Within transition-state theory on HSE06-D3(BJ)//r2SCAN+rVV10, tricarbonyl(2,3-dimethylbutadiene)ruthenium adsorbed on monoclinic HfO₂(1̄11) chlorinated to 2.3 Cl/nm² at terminal sites and 6.9 Cl/nm² at bridging sites (lateral cell area: 1.31 nm²) (remark: not checked against measurements; includes the strain of a crowded layer) is found to have a log10 of the molecular desorption rate constant in s⁻¹ at 150 °C of 10.6, a log10 of the molecular desorption rate constant in s⁻¹ at 250 °C of 12.1 and a log10 of the molecular desorption rate constant in s⁻¹ at 350 °C of 13.0.
The reaction F* + MoOCl4 → Cl* + MoOFCl3 on TiN(111), with a full layer of F in the places of the next N (0.93 nm² cell, gas at 10 Pa) was studied in transition-state theory on rev-vdW-DF2//r2SCAN+rVV10 (remark: this method missed its lab check on sticking probabilities; a lower path may exist; a structure isn't fully relaxed; includes a rearrangement of the surface; its electronic state is in doubt; other bonds change too; the path was followed in a higher electronic state; the saddle may be that of another motion; with estimated vibrations), where its log10 of the surface reaction rate constant relative to the adsorbed state, k in s⁻¹, T = 250 °C equals 8.5.